Simulation summary

| Formula | Case | Theory | Remark | Total electron-impact ionization cross section at 8 eV [Å²] | Total electron-impact ionization cross section at 10 eV [Å²] | Total electron-impact ionization cross section at 12 eV [Å²] | Total electron-impact ionization cross section at 15 eV [Å²] | Total electron-impact ionization cross section at 20 eV [Å²] | Total electron-impact ionization cross section at 30 eV [Å²] |
|---|---|---|---|---|---|---|---|---|---|
| gaseous Co(NH2)(cod) | name: amido(1,5-cyclooctadiene)cobalt | binary-encounter-Bethe (BEB) theory on G0W0 levels//ωB97X-D3(BJ) | not checked against measurements | 0.243 | 1.05 | 2.29 | 5.21 | 11.1 | 19.7 |
| gaseous Ge(MeCp)2 | name: bis(methylcyclopentadienyl)germanium | binary-encounter-Bethe (BEB) theory on G0W0 levels//ωB97X-D3(BJ) | not checked against measurements | 0.112 | 1.58 | 3.63 | 7.66 | 15.3 | 26.0 |
| gaseous SiHMe(OEt) | name: ethoxohydrido(methyl)silicon | binary-encounter-Bethe (BEB) theory on G0W0 levels//ωB97X-D3(BJ) | not checked against measurements | 0.0266 | 0.323 | 0.714 | 2.06 | 5.34 | 10.1 |
| gaseous HfF(NH2) | name: amidofluorohafnium | binary-encounter-Bethe (BEB) theory on G0W0 levels//ωB97X-D3(BJ) | not checked against measurements; the spin-orbit correction may lower a closed shell slightly too much | 0.470 | 1.35 | 2.20 | 3.35 | 5.24 | 7.51 |